| compound | theory | remark | closest Ru separation at the diffusion saddle point (lowest-barrier hop) [Å] | saddle-point height over the outermost atom of the clean surface, lowest-energy hopping path [Å] | Bader charge at the saddle point for the most favorable hop [e] | abs(ms) of the adatom from Hirshfeld partitioning, saddle point of the lowest-barrier hop [Bohr magnetons] |
|---|---|---|---|---|---|---|
| single Cu adatom on Ru(0001) with Pt in a quarter of its top layer | r²SCAN+rVV10 | the program warned about an electronic state; the added element's arrangement is assumed | 2.41 | 1.91 | 0.18 | 0.00 |